Computed values

[r2SCAN] Zr₂AlN in P6₃/mmc, no. 194, (213̄0) face: electron work function = 3.09 eV
[HSE06] ZnZrF₆ (zinc fluorozirconate) in R3̄, no. 148: calculated bandgap energy = 8.54 eV
[r2SCAN] corundum-type diindium trioxide in R3̄c, no. 167: shear modulus of elasticity = 68 GPa, modulus of elasticity = 182 GPa; vs measured: In2O3 (phase not stated): Young's modulus = 160.03 GPa (film, 298 K, crystallised by plasma bombardment at -800 V bias, on glass, 30 nm indentation depth, nanoindentation)
[an independent-particle absorption spectrum with spin-orbit coupling (r2SCAN, with HSE06's shift)] HgCd₂Se₂S in Imm2, no. 44, gap: HSE06, wavelength: 589, thickness: 500: calculated optical absorption edge minus bandgap (with SOC) = 0.11 eV, refractive index at 589 nm including spin-orbit coupling = 2.75, birefringence at 589 nm with SOC = 0.017